Computed values

r²SCAN gives Ca₂Pd₂Li [#71] an electronic DOS in a window of about ±0.2 eV centered on the Fermi energy of 0.358 states/eV per atom, an intraband plasma frequency ωp (isotropic average) of 5.032 eV and an orientation-averaged ρλ product of 15.34 10⁻¹⁶ Ω m².
r2SCAN+D4 predicts that In₇N₂P₄As [#160] (-2.25% uniaxial strain parallel to [11-20]) has a strain energy per atom of 3.261 meV/atom and a stress along the uniaxial loading direction (positive for tension) of -2.083 GPa.
r²SCAN gives Mg₂BeHg₃Se₃Te₃ [#8] (remark: without LO-TO splitting) a highest phonon wavenumber at q = 0 (without LO–TO splitting) of 365 cm-1.
r²SCAN predicts that CdCu₂O₃ [#59] has a Γ-point frequency of the computational cell's topmost phonon branch of 577.0 cm-1.
PBEsol predicts that Sc₄Ga₃Si₅ [#8] (remark: without LO-TO splitting) has a highest phonon wavenumber at q = 0 (without LO–TO splitting) of 350 cm-1.
r²SCAN gives Sr4Au4InAg3 [P1] an electronic DOS in a window of about ±0.4 eV centered on the Fermi energy of 0.436 states/eV per atom, a Hill-averaged shear modulus GH of 18.41 GPa, a Young's modulus (Voigt–Reuss–Hill average) of 49.65 GPa, a Γ-point frequency of the computational cell's topmost phonon branch of 147.8 cm-1, an alloy formation enthalpy from the C2/m parent compounds SrAuAg and SrAuIn of 12.48 meV/atom and a ν (Hill average) of 0.349.
HSE06 gives SrAu₂Al [#166] (remark: doubtful: it includes the strain energy of another functional's geometry) a formation enthalpy of -0.63 eV/atom.
PET-OMat-S (machine-learned potential) gives Ta₂Nb₂CN [#44] an atomic volume of 14.0 Å³ per atom.